Calculated properties

m-HfO2, defect pair of O-site S and Hf-site W, charge -1, spin 3/2, on the O site with 3 Hf at a mean 2.08 Å, about C1 symmetry, nucleus: S with 1 W at 2.29 Å and 2 Hf at 2.40 to 2.49 Å, part of the defect, 2.29 Å from the atom with the most spin | PBEsol on HSE06 geometries (remark: the isotropic part lacks core polarization) | isotropic ³³S hyperfine coupling a -2.23 MHz | axial ³³S hyperfine coupling b (A∥ = a + 2b) -0.97 MHz
lone Sn adatom at a step of Nb(110) whose edge runs along a close-packed row | PBEsol | distance to the nearest Nb atom (at the step's foot) 2.83 Å | Bader charge (at the step's foot) -0.50 e | magnitude of its Hirshfeld spin moment (at the step's foot) 0.00 μB
zinc-blende SiGe, Si-site Zn, an ordered alloy, net spin 2 μB at charge 0 and 1 μB at charge -1 | DD-r²SCAN (remark: the spin is unsure; depends on the cell's size; such values missed their lab check) | vertical emission energy if radiative (electron capture at charge 0) 0.88 eV | vertical photoionization energy (electron release from charge -1) 0.95 eV | vertical emission energy if radiative (hole capture at charge -1) 0.15 eV | vertical photoionization energy (hole release from charge 0) 0.22 eV
monoclinic ZrO2 [P2_1/c], defect pair of Zr-site Sr and Zr-site Ta, charge 0, spin 1/2, about C1 symmetry, nucleus: O with 2 Zr at 2.04 to 2.10 Å, 1 O at 2.09 Å and 1 Sr at 2.38 Å, with the most spin | r²SCAN on HSE06 geometries (remark: this charge is never the stable one) | quadrupole coupling eQVzz/h of ¹⁷O -8.06 MHz | net spin on the atom (in its Voronoi cell) 0.517 electrons
InGaZnO4, O recoil, layered, Ga/Zn-ordered structure, axes b < a < c, bonded to 2 Ga and 2 Zn, 182-atom cell at 0 K, kicked along [1 -0.3 -0.75], 42° from pointing at a bonded neighbour, on a line that passes 0.3 Å from the O atom 2.6 Å ahead, one trajectory after a recoil of 24.8 eV | r²SCAN molecular dynamics (remark: may be off, as a trajectory didn't conserve energy well) | time of the highest potential energy 138.8 fs | distance of the struck atom from its site (at the highest potential energy) 0.28 Å | closest Ga-Ga approach in the cell 2.77 Å | closest Ga-In approach in the cell 3.11 Å | closest Ga-O approach in the cell 1.48 Å | closest Ga-Zn approach in the cell 2.70 Å
hydrogenated a-SiCN containing 21 atom % H (Si46N32C26H28 supercell), reaction Si-N + HCl → Si-Cl + H-N of one molecule with one Si-N bond, at one 1.73 Å bond picked as typical, with the attacked Si bonded to 1 H, 2 N and 1 C, and the leaving N to 3 Si at angles of 123° and 126° to the bond | r²SCAN on r²SCAN+rVV10 geometries (remark: the same calculation in r2SCAN+rVV10 missed its lab check on reaction energies; the glass is a bond-switching model; other bonds change too; this glass's gap and easiest reactions may be those of defects; the molecule splits at another bond first; the attacked bond doesn't fully break) | reaction energy (from the free gas and the empty glass, negative if favourable) 2.62 eV
OH-terminated α-cristobalite SiO2(101) with 4.9 OH nm⁻² as single silanols, reaction Y-O-H* + SiMe3(NMe2) → Y-O-SiMe3* + HNMe2 (next cycle's ligand exchange; following O-H* + YCp3 → O-Y(C5H5)2* + CpH and then O-Y(C5H5)2* + H2O → O-Y(C5H5)(OH)* + CpH and then O-Y(C5H5)(OH)* + H2O → O-Y(OH)2* + CpH; the grafted Y is bonded to three O and one OH of the surface), 1.63 nm² cell | HSE06-D3(BJ)//r²SCAN+rVV10 with a ωB97M-V cluster correction (remark: r2SCAN+rVV10 missed its lab check on barriers; a barrierless path may exist; a surface group had already gained or lost an atom, unlike in the equation; the reference surface relaxed to a lower form; the starting fragment isn't quite the equation's) | activation barrier (from the adsorbed state) 1.35 eV | transition-state energy (relative to the separated reactants) 0.58 eV | reverse barrier (from the adsorbed products) 1.89 eV | overall barrier (largest rise from any state to a later one, desorption included) 1.35 eV
Si(OSiH3)3–OSiH3 + H2O (aqueous Si–O cleavage assisted by NH3, SiO2 cluster model), 3 further explicit waters, etchant at 1 mol/L, associative path | PBE0-D3(BJ)/SMD//B3LYP-D4 (remark: this method missed its lab check) | Gibbs energy of the reactant complex relative to the separated reactants (25 °C) 35.7 kJ/mol | Gibbs energy of the first transition state relative to the separated reactants (Si-O forms and H transfer, 25 °C) 71.7 kJ/mol | Gibbs energy of the intermediate relative to the separated reactants (adduct, 25 °C) 34.0 kJ/mol | Gibbs energy of the second transition state relative to the separated reactants (Si-O breaks, 25 °C) 67.6 kJ/mol | Gibbs energy of the product complex relative to the separated reactants (25 °C) 9.5 kJ/mol
NH2 adsorbed on Mo(321) precovered with 9.0 CO per nm², 1.11 nm² cell | rev-vdW-DF2 (remark: the layer rearranges into a lower form than its reference; the layer has a lower arrangement that the search missed; the search may have missed a lower arrangement of the layer) | shortest bond from adsorbate N to surface Mo 2.11 Å | longest N-H bond length within the adsorbate 1.03 Å
Si(100)-(2×1)-H phase with all dimers doubly occupied as H–Si–Si–H, band of the C-H stretch of CH bonded to two C (4 modes per cell) at the reacting site after the step Si-H* + CoCp2 → Si-C5H5* + CoH(C5H5), 1.2 nm² cell | r²SCAN+rVV10 (remark: the product may have lower forms) | harmonic wavenumber (intensity-weighted mean) 3197 cm-1 | anharmonic wavenumber (Morse estimate) 3071 cm-1 | harmonic wavenumber with D in place of H 2368 cm-1
a-Ga-Zn-O (cation ratio Ga:Zn = 5:1), Ga atom (bonded to 4 O at 1.80 to 1.90 Å), defect-free, quenched sample 6 | r2SCAN (remark: such values missed their lab check; a learned potential made the glass; the sign means little, as η is near 1) | quadrupole coupling C_Q of ⁷¹Ga -11.6 MHz | field-gradient asymmetry η 0.95
Ir [Fm-3m], Cu-O complex (substitutional Cu and off-center substitutional O on two Ir sites), 108-site supercell | r2SCAN (remark: this method missed its lab check on indium's pairs in Cu and Ag; may include binding to the vacancy beside O) | binding energy (of the most stable configuration found, positive if they attract) 0.229 eV
oxidation of the Ge–H bond in the SiGe cluster model Ge(SiH3)3–H by ClO⁻ in water, 3 further explicit waters, etchant at 1 mol/L, one-step oxidation | LC-ωPBE-D3(BJ)/SMD//B3LYP-D4 (remark: this method missed its lab check; B3LYP-D4 and ωB97M-V disagree, so the saddle may be misplaced; only the oxidant's O transfer was searched, and its Cl transfer may be much faster; ωB97M-V's barriers for Ge and SiGe are far above those from measured etch rates) | Gibbs energy barrier at 25 °C (largest rise from the reactants or any minimum reached first) 135.6 kJ/mol | log10 of the Eyring rate per bond in s⁻¹ (25 °C, 1 mol/L of etchant) -11.0
a-InGaZnO (In:Ga:Zn = 2:1:2), Zn atom (bonded to 4 O; 3.40 Å from the defect) at an O vacancy holding one H (charge +1; as H on metal; the missing O was bonded to 2 In and 1 Ga; nearest metals In at 2.0 Å, Ga at 2.0 Å, In at 2.1 Å, Ga at 3.2 Å and Zn at 3.6 Å) | r2SCAN (remark: not checked against measurements; a learned potential made the glass; includes a lasting rearrangement of the glass; without the cell's charged background, about 0.2 eV higher per unit of positive charge; with the core hole its sign may differ) | initial-state Zn 1s binding-energy shift (relative to its element's mean in the defect-free film) 0.18 eV | initial-state Zn 1s binding-energy shift (relative to the same atom without the defect) -0.11 eV
the reaction CH3Cl* → CH3* + Cl* on Si-terminated Mo5Si3(110) | r²SCAN+rVV10//rev-vdW-DF2 (remark: the same calculation in rev-vdW-DF2 missed its lab check) | activation barrier from the adsorbed reactant 0.33 eV | energy of the transition state relative to the gas-phase reactant -0.20 eV
transition state for the gas-phase abstraction reaction GeH4 + CF3 → GeH3 + CHF3, doublet path | ωB97X-D3(BJ) | magnitude of the imaginary frequency 482 cm-1 | total Hirshfeld charge on the first reactant's atoms 0.03 e | net spin population on the first reactant's atoms 0.30